Calculated properties

## gallium(III) nitride (No. 186), Se replacing N at an edge-type threading dislocation with an a-type Burgers vector, Burgers vector 1/3⟨11-20⟩, line along [0001], glide plane (1-100), core structure: 8 ring, one defect per 10.4 Å of line
r2SCAN results
nearest-neighbour distance of Se in the bulk, charge state +1: 2.32 Å
net charge on the selenium atom from Löwdin population analysis, for the bulk defect with total charge +1: 0.02 e

## elemental silicon (No. 227), Se_Si at the 90° Shockley partial, Burgers vector 1/6⟨112⟩, line along ⟨110⟩, glide plane (111), core structure: glide set, with the single-period reconstruction, one defect per 15.4 Å of line
r2SCAN results
nearest-neighbour distance of Se in the bulk, charge state +1: 2.54 Å
net charge on the selenium atom from Löwdin population analysis, for the bulk defect with total charge +1: 0.04 e
Hirshfeld magnetic moment of Se in the bulk in charge state +1: 0.05 μB